DFT results

Calculations on Sb2GaP3 [Immm] with HSE06 (remark: doubtful: it includes the strain energy of another functional's geometry) yield a formation energy of 0.13 eV atom⁻¹.
Calculations on V2NbCo3 [P4/mmm] with SevenNet-0 (machine-learned potential) (remark: doubtful: it relaxed to a cell whose proportions differ from the given one's by over 8%) yield a formation energy of -0.08 eV atom⁻¹.
Calculations on PtCo3Ag3Cu [P-4m2] with OFR2 (remark: doubtful: it includes the strain energy of another functional's geometry) yield a formation energy of 0.29 eV atom⁻¹.
Calculations on PbB2ZrO6 [R-3] with r²SCAN yield a formation energy of -2.74 eV atom⁻¹.